With r²SCAN+rVV10, we obtain for CdLiBSe$_3$ (No. 9) a net magnetic moment of 0.00 μB/atom. Calculations on lithium scandium indium fluoride (LiScIn$_2$F$_6$) (No. 225) with an optimally tuned hybrid (PBE-based, with a spin-orbit correction) yield a calculated excess of the least direct gap over the band gap, by the optimally tuned hybrid of 0.00 eV. With HSE, we obtain for Tl3HgBr5 (P4/mmm) a calculated least direct gap of 2.66 eV. Calculations on RaB$_2$S$_4$ (No. 97) with r²SCAN+rVV10 yield a net magnetic moment of 0.00 μB/atom. With GGA-PBEsol, we obtain for cobalt nickel silicide (Co$_2$NiSi$_6$) (No. 164) a resistivity at 300 K of a square wire 8 nm wide of 22.0 μΩ cm. With GGA-PBE, we obtain for rhodium tantalum selenide (RhTa$_2$Se$_5$) (No. 63) a formation energy of -0.73 eV/atom. Calculations on niobium copper germanide (Nb$_4$CuGe$_3$) (No. 140) with r²SCAN, from the Fermi surface yield a mean plasma frequency of 2.71 eV. With HSE, we obtain for thallium tin fluoride (TlSnF$_3$) (No. 9) a calculated least direct gap of 4.18 eV.